{"formula": "the reaction Ti(C2H5)I3* → Ti(C2H4)I3* + H* on Al-terminated γ-TiAl(110)", "xc": "rev-vdW-DF2", "remark": "further bonds break past the saddle", "stretched C-H bond length in the TS geometry (bond breaking) [Å]": 1.60, "magnitude of the TS imaginary frequency with the slab atoms held fixed [cm⁻¹]": 405, "transition-state net Bader charge of the adsorbate [e]": -1.38, "ZPE correction to E_a,fwd [eV]": -0.12}
{"formula": "Re2N", "sg": "P63/mmc", "case": "r2SCAN structure", "xc": "LAK + Boltzmann transport with a constant mean free path", "remark": "the same calculation in r2SCAN missed its lab check", "1/(e·abs(mean R_H)) at 295 K [×10²² cm⁻³]": 3.17, "Hall mobility per nm of mean free path at 295 K [cm²/(V s)]": 1.75}
{"formula": "P2O5-SiO2 glass with an atomic ratio Si:P of 8:1 (model composition Si₃₂P₄O₇₄)", "case": "reaction P-O + HF → P-F + H-O of one molecule with one P-O bond, scissile bond of 1.59 Å chosen to give a low-energy product, attacked P center 4-fold coordinated by O, departing O 2-fold by P with a bond angle of 132°", "xc": "r²SCAN+rVV10", "remark": "not checked against measurements; the glass is a bond-switching model", "energy of the molecular precursor state relative to the gas-phase molecule plus the empty glass [eV]": -0.76}
{"formula": "cubic AsGa", "sg": "F4̄3m", "case": "Sn_As at the ISF on the (111) plane, defect charge of -1", "xc": "r²SCAN (VASP)", "remark": "not checked against measurements; uncertain by about 0.005 eV from the potential step across the fault", "dopant segregation energy at the site closest to the fault plane, taken from the side of the polar fault with the lower dopant energy, negative values meaning segregation is favored [eV]": -0.015}
{"formula": "the gas-phase dissociative electron attachment e⁻ + TaO(OMe)2 → TaO(OMe)⁻ + OCH3", "xc": "r²SCAN-D4//ωB97X-D3(BJ)", "remark": "not checked against measurements", "thermochemical threshold at 0 K [eV]": 3.95}
{"formula": "tetragonal N₃Nb₄", "sg": "I4/mmm", "case": "W(Nb) center, most stable of the symmetry-inequivalent sites, chemical-potential limits from the pure elements or the onset of spontaneous vacancies, other compounds neglected", "xc": "PBEsol on r²SCAN geometries", "remark": "not checked against measurements", "solution energy of W under Nb-rich conditions, relative to bulk W [eV]": 1.30, "solution energy of W under N-rich conditions, relative to bulk W [eV]": -0.74}
{"formula": "5-layer stack of BN in Ab Ca Ac Cb Bc stacking", "case": "stacking listed bottom to top, anions in uppercase", "xc": "DFT-LDA", "remark": "not checked against measurements", "calculated electronic band gap [eV]": 4.04}
{"formula": "CoH adsorbed on Co(0001)", "xc": "rev-vdW-DF2", "remark": "this method missed its lab check; some starts fell apart, so it may be short-lived", "E_form (ref. Co(s), H₂(g)) [eV]": 0.77}
{"formula": "rutile cell of 8 TiO₂ formula units in which 2 Ga and 2 Ta occupy Ti sites", "case": "lowest-energy configuration found, relaxed to zero stress, space group Cm, parent rutile axes with a ≤ b", "xc": "DFT (PBEsol)", "remark": "not checked against measurements; functionals disagree on whether it's polar; undoped rutile TiO2 comes out much too soft; includes local shifts around the defects", "mean Ti polar displacement along the a axis [Å]": 0.015, "mean polar off-centring of titanium along the b axis [Å]": 0.015, "average polar displacement of Ti along c [Å]": 0.038}
{"formula": "S substituting for Ru at the Σ3 (111)[1-10] symmetric tilt grain boundary in CsCl-type RuAl", "case": "one solute atom per 0.62 nm²", "xc": "r2SCAN meta-GGA", "remark": "not checked against measurements", "energy change on moving the solute from a substitutional site in bulk RuAl to the most stable segregation site [eV]": -1.33}
{"formula": "La/Ta co-substituted Pca2₁ HfO₂ (La on 12.5% of cation sites, Ta on 12.5% of cation sites)", "case": "fully relaxed (zero stress), one Hf₂₄La₄Ta₄O₆₄ SQS realization, single ferroelectric domain, Voigt axes 1 ∥ long lattice vector and 3 ∥ P counted from fluorite", "xc": "r²SCAN+rVV10", "remark": "not checked against measurements; the polar phase is strongly distorted; uncertain, as one strain is very soft", "piezoelectric tensor component d33 [pm/V]": -9.0, "piezoelectric tensor component d31 [pm/V]": -11.7, "piezoelectric tensor component d32 [pm/V]": 0.0, "piezoelectric tensor component d15 [pm/V]": -15.3, "piezoelectric tensor component d24 [pm/V]": 9.0}
{"formula": "initially adsorbate-free Ru(0001) slab with H added at an areal density of 5.3 nm⁻²", "case": "recoil ejection of H from the surface, 3.034 eV H recoil perpendicular to and away from the surface, outermost site, 3 H–Ru surface bonds, cell area 0.76 nm², 0 K, one run", "xc": "r²SCAN molecular dynamics", "peak pull-back force F_max(H) [eV/Å]": 2.07, "upward displacement of the H atom at maximum force [Å]": 0.89, "polar angle of the outgoing velocity as the H comes free [°]": 14, "parallel kinetic energy E_∥ of H on clearing the surface [eV]": 0.01, "slab KE as H clears the surface [eV]": 0.01, "greatest atomic displacement in the substrate at the instant the recoiling H escapes [Å]": 0.03}
{"formula": "fluorine-doped silicate glass (SiOF) with 7 at% F (Si₃₆F₈O₆₈ supercell)", "case": "reaction Si-O + HF → Si-F + H-O of one molecule with one Si-O bond, at one typical 1.62 Å bond of the attacked SiO4 unit, leaving O shared by 2 Si with a bond angle of 142°, product-state values", "xc": "r²SCAN+rVV10", "remark": "the glass is a bond-switching model", "Si–O distance for the scissile bond (attacked to departing atom) [Å]": 2.99, "Si–F_mol distance at the attacked Si [Å]": 1.60, "r(F_mol···H_transferred) [Å]": 1.98, "distance between the leaving O and the transferred H [Å]": 0.97}
{"formula": "polar o-Hf₀.₅Zr₀.₅O₂ with 6.25% of the cations replaced by Mg and 3.12% of the O sites left vacant as compensation", "case": "(001) film, +2% biaxial strain, one Hf₁₅Zr₁₅Mg₂O₆₂ SQS", "xc": "DFT-LDA", "remark": "not checked against measurements", "a-axis length [Å]": 5.270, "cell length b [Å]": 5.102, "c [Å]": 4.967}
{"formula": "t-phase ZrO₂ (P42/nmc) with 6.25% Al (cation-site basis) and 1.56% compensating O vacancies (O-site basis)", "case": "polar-phase (001) in-plane lattice, ε_∥ = -1%, this phase in its lowest-energy epitaxial orientation, single quasirandom Zr₃₀Al₂O₆₃ supercell", "xc": "HSE06 on r²SCAN+rVV10 geometries", "remark": "not checked against measurements", "highest occupied electronic level measured from that of the polar Pca2_1 film, with energies lined up at the anions [eV]": -0.18, "ΔE_C relative to the polar Pca21 film (aligned at the anions) [eV]": 0.08}
{"formula": "aqueous ligand substitution [RuO(OH)₄] + HF → [RuO₂F(OH)(H₂O)] + H₂O", "xc": "LC-ωPBE-D3(BJ)/SMD//B3LYP-D4 with no outer waters", "remark": "not checked against measurements, and ωB97M-V/SMD's mean absolute error on binding constants is 8.1 log units", "base-10 logarithm of the equilibrium constant at 25 °C": 0.7}
{"formula": "reaction Mo(acac)2* + O* → Mo(acac)* + CH3C(O)2CHC(CH3)O* on Mo(321)", "case": "acac: acetylacetonate", "xc": "optB88-vdW//rev-vdW-DF2", "remark": "the same calculation in rev-vdW-DF2 missed its lab check; a much lower path may exist; only an estimate, as no saddle converged", "activation barrier with respect to the separately adsorbed reactants [eV]": 2.37}
{"formula": "gaseous SnH2Me2", "case": "name: dihydridodimethyltin", "xc": "binary-encounter-Bethe (BEB) theory on Hartree-Fock orbitals with an ωB97M-V threshold", "remark": "not checked against measurements", "peak electron-impact total ionization cross section (TICS) [Å²]": 10.7, "energy of the electron-impact ionisation cross-section maximum [eV]": 65}
{"formula": "loss of hydrogen from SiH₂N(C(CH₃)(NCH₃))(CH₃)* to form SiHN(C(CH₃)(NCH₃))(CH₃)* and H* on the Si-terminated (111) facet of CoSi₂", "xc": "optB88-vdW//rev-vdW-DF2", "remark": "the same calculation in rev-vdW-DF2 missed its lab check", "forward activation barrier from the adsorbed reactant [eV]": 0.73}
{"formula": "an O vacancy with added 2 F near the interface of amorphous HfO2 on amorphous SiO2", "case": "0.3 Å into the amorphous HfO2 from interface 1", "xc": "HISS", "remark": "one site in one model; a lower structure may be missing; not checked against measurements", "E_b relative to 2 free F atoms (positive if bound), E_F at the VBM of a-HfO₂ [eV]": 3.52, "total binding energy with respect to 2 isolated F atoms (positive = stable), Fermi level at the middle of the a-HfO₂ band gap [eV]": 9.88}
{"formula": "the reaction Al(N(CH3)3)* → Al* + N(CH3)3* on Ir(111)", "xc": "rev-vdW-DF2", "remark": "this method puts whole depositions too far uphill", "ΔE of reaction with adsorbates at infinite separation [eV]": 0.43}
{"formula": "P + Tl system (two neutral atoms in free space)", "case": "lowest electronic state identified", "xc": "scalar-relativistic r²SCAN", "HOMO energy at 0.6 Å [eV]": -2.46, "HOMO energy at 0.7 Å [eV]": -3.17, "HOMO energy at 0.8 Å [eV]": -6.03, "HOMO energy at 0.9 Å [eV]": -7.56, "HOMO energy at 1 Å [eV]": -7.02, "HOMO energy at 1.1 Å [eV]": -6.70}
{"formula": "a-HfO₂ slab with 6.7 surface OH per nm²", "case": "iodoethane adsorbed, 1.19 nm² supercell", "xc": "rev-vdW-DF2//r²SCAN+rVV10", "remark": "not checked against measurements; one patch of a glass that a learned potential made", "non-dissociative adsorption energy (negative if bound) [eV]": -0.71}
{"formula": "gaseous MoMeCl3", "case": "name: trichloro(methyl)molybdenum", "xc": "CCSD(T)//ωB97X-D3(BJ)", "remark": "not checked against measurements", "vertical ionization energy [eV]": 8.56, "first adiabatic ionization energy [eV]": 8.43, "EA_vert [eV]": 1.58, "adiabatic EA [eV]": 2.38, "vertical detachment energy of the anion [eV]": 3.02}